DFT results

According to r2SCAN0, GaAl2B2Sb5 [#160] (-0.5% axial strain in the [0001] direction) has a strain energy of 0.271 meV atom⁻¹ and a σ_uniaxial (tensile > 0) of -0.745 GPa.

According to PET-MAD-S 1.6 (machine-learned potential), Mo5Pt [#65] has a wavenumber of the lowest-lying optical phonon at the Brillouin zone centre (negative if imaginary) of 38.40 cm-1.

At the HISS level, SrZn2SnGe [#107] shows a computed bandgap energy of 0.00 eV.

At the DFT-HSE06 level, NbSi4C5 [I-4] shows a density of electronic states g(E) within roughly 0.2 eV on either side of the Fermi level of 0.280 states/eV per atom, a Voigt–Reuss–Hill shear modulus of 94.95 GPa, a Young's modulus E in the Hill approximation of 248.6 GPa, an elastic modulus C11 of 285.9 GPa, an elastic modulus C12 of 188.1 GPa and an elastic modulus C13 of 168.9 GPa.

According to DFT-PBEsol, ordered Al0.4Ga0.6Sb0.4As0.6 [#8] has a ΔE_f of -0.25 eV atom⁻¹.

According to DFT-PBEsol, La2ZnIn [Pmm2] has an atomic volume of 26.5 Å^3/atom.

At the r2SCAN+rVV10 level, BaZnOSe [#156] shows an average electron effective mass of 0.21 mₑ.

According to DFT-PBEsol, ordered Sc0.5In0.5N [#156] (P = 12 GPa) (remark: without LO-TO splitting) has a highest phonon wavenumber at q = 0 (without LO–TO splitting) of 598 cm-1.